DFT results

We ran r2SCAN+rVV10 on orthorhombic HfRu2Te6 in Pnnm and found that its cell volume per atom is 25.0 Å³ per atom.